Computed values

At the RPBE//r2SCAN+rVV10 level, initially adsorbate-free monoclinic HfO₂(1̄11) after uptake of 0.8 HBr per nm² (cell area 1.31 nm²) shows a vacuum potential energy step change from the unmodified surface, relative to the deep-slab potential of 0.17 eV.